Simulation summary

Formula; System; Theory; Remark; Mean energy of the second-lowest majority-spin Zr d level in the conduction band above the valence band edge [eV]; Lowest energy of the second-lowest majority-spin Zr d-like level lying in the conduction band, measured from the valence-band maximum [eV]; top of the next-to-lowest majority-spin-channel Zr d band inside the conduction band, referenced to the VBM [eV]; Electron occupancy of the next-to-lowest majority-spin Zr d level lying in the conduction band [%]; on-site Zr contribution to the second-lowest majority-channel Zr d state in the conduction band [%]
Zr-doped InP (F-43m, 6.1×10²⁰ cm⁻³, 3.12% of In sites substituted); q = 0 dopants in a periodic supercell, undoped-host r2SCAN+rVV10 lattice parameters, -42m site symmetry, scalar-relativistic; DFT (r2SCAN); "not checked against measurements; another form is close in energy, and other methods may prefer it; dopant states pin the Fermi level, so the carrier count is an estimate"; 1.88; 1.61; 2.53; 0.0; 50